First-principles data

DFT-PBEsol run on OH-terminated α-cristobalite SiO₂(101) with 4.9 single Si-OH groups per nm², band of the O-H stretch of OH bonded to Hf (one mode per cell) at the reacting site after the step Hf-O-H* + GaMe3 → Hf-O-GaMe2* + CH4 (earlier: HfCl4 binds at O-H and loses Cl as HCl, then H2O replaces the grafted group's Cl with OH, releasing HCl (three times)), slab model with a cell area of 1.6 nm² (remark: not checked against measurements; the product may have lower forms; rough, from few k-points) finished: absolute IR intensity A per cell (E ∥ surface, both directions summed) = 130 km/mol